DFT results

| crystal | symmetry | theory | result |
|---|---|---|---|
| orthorhombic Th2Ru2Tl | No. 65 | r²SCAN | states at the Fermi level per eV per atom of its element (Th 6d) 0.48; states at the Fermi level per eV per atom of its element (Th 5f) 0.19; states at the Fermi level per eV per atom of its element (Ru 4d) 0.46; states at the Fermi level per eV per atom of its element (Tl 6s) 0.021; states at the Fermi level per eV per atom of its element (Tl 6p) 0.73 |
| Sr2InRuO6 | P21/c | r²SCAN | electron effective mass 3.60 m_e |